Compound & System & Theory & Remark & Result \\
\hline
cyclo[CH2CH2CH2CH2CH2CH2CHCH](ads) on Cu(111) & - & RPBE//rev-vdW-DF2 & the same calculation in rev-vdW-DF2 missed its lab check & adsorption energy ΔE_ads (exothermic negative) 0.32 eV; ΔEf [CH4(g)/H2(g) reference] 8.39 eV \\
GaCl3 on the clean bixbyite In2O3(111) surface & coverage 0.56 per nm², intact & RPBE-D3//r2SCAN+rVV10 & not checked against measurements; counts from the monomer, though the vapour can be largely dimers & adsorbate binding energy Eb (more negative = stronger binding) -2.22 eV \\
SiH3(NEt2) adsorbed on bare Ge(100), with buckled dimers (p(2×2)) & coverage 0.78 per nm², intact & ωB97M-V//r2SCAN+rVV10 & the same calculation in r2SCAN+rVV10 missed its lab check & adsorbate binding energy Eb (more negative = stronger binding) -1.57 eV \\
Al(CH3)3 on mono-F-terminated Si(100)-2×1 (one F per dimer atom) & coverage 0.85 per nm², intact & RPA+rSE@PBEsol//r2SCAN+rVV10 & not checked against measurements; counts from the monomer, though the vapour can be largely dimers; at best metastable, as a reacted form is lower in r2SCAN+rVV10 & adsorbate binding energy Eb (more negative = stronger binding) -0.64 eV \\
BH2N(C(CH3)(NCH3))(CH3) on Rh(111) & - & r2SCAN+rVV10//rev-vdW-DF2 & the same calculation in rev-vdW-DF2 missed its lab check; the slab's lower magnetic state isn't used & adsorption energy ΔE_ads (exothermic negative) -3.41 eV; E_f (vs. BH3(g), NH3(g), CH4(g), H2(g)) 0.37 eV \\
SiCl3F adsorbed on RhSi(011) (MnP type, b < a < c setting) with Si termination & - & rev-vdW-DF2 & this method missed its lab check & adsorption energy ΔE_ads (exothermic negative) -0.42 eV; E_f (vs. HF(g), SiH4(g), HCl(g), H2(g)) -4.06 eV \\
XeF2 on an amorphous Al2O3 film surface with [OH] = 7.2 nm⁻² & coverage 0.90 per nm², intact & RPBE-D3//r2SCAN+rVV10 & not checked against measurements; one small patch, and a learned potential made the glass; the surface is metastable, as it has a lower form; at best metastable, as a reacted form is lower in r2SCAN+rVV10 & adsorbate binding energy Eb (more negative = stronger binding) -0.68 eV \\
HNMe2 adsorbed on amorphous SiO2 with 4.1 F per nm² & coverage 0.69 per nm², intact & HSE06-D3//r2SCAN+rVV10 & not checked against measurements; one small patch, and a learned potential made the glass; the surface is metastable, as it has a lower form & adsorbate binding energy Eb (more negative = stronger binding) -0.73 eV \\